Compound & Symmetry & Case & Method & Computed lowest direct bandgap [eV] & measured \\
\hline
SiC & R-3m, no. 166 & - & PBE0@PBE & 3.295 & SiC (cubic, F-43m): smallest direct gap = 6.0 eV (300 K) \\
ordered Al$_{0.75}$Ga$_{0.25}$P & P-43m, no. 215 & uniaxial [001] strain of +0.75% & DFT (PBE) & 1.629 & - \\
MgCdZn2O4 & Pm & +1% uniaxial strain along [001] & HSE06@PBE & 2.384 & - \\
normal spinel Mg$_{2}$TiO$_{4}$ & - & - & PBEsol+D3(BJ) & 4.606 & - \\